{"formula": "NbZnGaAl", "sg": "I-4m2", "xc": "r²SCAN", "total magnetic moment per atom [μB per atom]": 0.00}